Calculated properties

| Crystal | Symmetry | System | Method | Remark | EA [eV] | experiment |
|---|---|---|---|---|---|---|
| Hg1 Mg1 S4 Zn2 | R3m | (11-20) surface, 9.8-Å-thick slab | HSEsol | - | 3.73 | - |
| Al2 As1 In2 Sb3 | P1 | (010) surface, 11.0-Å-thick slab | DFT-r2SCAN | - | 4.09 | - |
| Hf2 Se6 Sn1 | P-31m | 2D slab, 4 ML | r2SCAN+D3(BJ) | - | 5.75 | - |
| R-Nb2O5 | C2/m | (010) surface, 7.6-Å-thick slab | DFT-r2SCAN | - | 3.87 | Nb2O5 (phase not stated): electron affinity = 4.25 eV (from conduction band minimum versus vacuum) |
| Cs4 O4 Rh1 | I4/m | (100) surface, 4.3-Å-thick slab | DFT-r2SCAN | not the ground state | 1.04 | - |
| Sb2 Se1 Te2 | P21/m | 2D slab, 1 monolayer | HSE06+D3 | - | 4.25 | - |
| Hg2 O3 Zn1 | Cmc21 | (100) surface, 15.8-Å-thick slab | HISS | - | 4.89 | - |
| KAuCl2 | P63/mmc | (11-20) surface, 12.4 Å film | DFT-r2SCAN | - | 2.18 | - |
| Cs1 K1 Na2 Te2 | P-3m1 | (11-20) surface, 10.7-Å-thick slab | MS-PBEl | - | 1.60 | - |
| Bi1 Sb3 Te6 | - | (010)-oriented slab, slab thickness of about 8 Å, surface indexed in the ordered cell | DFT-PBEsol | - | 4.30 | - |
| Na1 O1 | Cmce | (110) surface, 4.3-Å-thick slab | PBEsol+D3 | - | 0.62 | - |
| TlAt | Fm-3m | (001) surface, 3.5 Å film | DFT-r2SCAN | - | 2.63 | - |
| Ga4 In1 P4 Sb1 | Imm2 | (100) surface, 6.0-Å-thick slab | DFT-r2SCAN | - | 4.70 | - |
| Co2 Ni1 Rb2 S4 | Fmmm | (110) surface, 9.8-Å-thick slab | HSE12s | - | 2.70 | - |
| Cl6 Li2 Te1 | P-31m | 2D slab, 3 ML | HISS+SOC | - | 4.31 | - |
| Rb1 S4 Tl1 Y2 | P-6m2 | (11-20) surface, 6.0-Å-thick slab | DFT-r2SCAN | - | 2.13 | - |
| SnGeBi4Te8 | P2/m | sheet, 1 layer | rVV10 | - | 4.50 | - |
| Bi1 S3 Sb3 Te3 | Pm | 2D slab, 2 ML | r2SCAN+D3(BJ) | doubtful | 4.45 | - |
| H5 K1 Rb4 | R-3m | (11-20) surface, 6.2-Å-thick slab | DFT-PBEsol | - | 1.14 | - |
| Bi2 S2 Se1 | Immm | (010) surface, 11.1-Å-thick slab | DFT-PBEsol | - | 4.19 | - |
| InAl4PSb4 | I-4 | (100) surface, 9.6 Å film | WC | - | 4.26 | - |
| Cs1 F1 I1 | I4/mmm | (110) surface, 12.3-Å-thick slab | DFT-PBEsol | - | 3.02 | - |
| C1 Ge3 Si4 | P3m1 | (11-20) surface, 9.2-Å-thick slab | r2SCAN+rVV10 | - | 4.62 | - |
| Cd1 Mg1 S2 | Pmc21 | (010) surface, 21.1-Å-thick slab | r2SCAN+D3(BJ)-ATM | - | 3.92 | - |
| CaSiN2 | I-42d | (110) surface, 9.2 Å film | r2SCAN+D3(BJ)-ATM | - | 1.42 | - |
| At | - | Te_At in a sheet, 1 out of 32 | DFT-r2SCAN | - | 5.69 | - |
| Mo1 Re1 S4 | Cm | 2D slab, 2 ML | rVV10 | doubtful | 4.63 | - |
| CdI2-type VBr2 | - | 2D slab, 1 monolayer | r2SCAN+D3(BJ) | not the ground state | 2.97 | - |
| In1 Na5 O4 | Pmmn | (010) surface, 15.2-Å-thick slab | MVS | - | 1.57 | - |
| YHOSe | P21/m | (110) surface, 12.5 Å film | r2SCAN+D3(BJ) | - | 1.54 | - |
| ScIrO4 | P21/c | (001) surface, 3.5 Å film | WC | - | 5.67 | - |
| Pt1 S6 Sn2 | C2/m | 2D slab, 1 monolayer | rVV10 | - | 5.08 | - |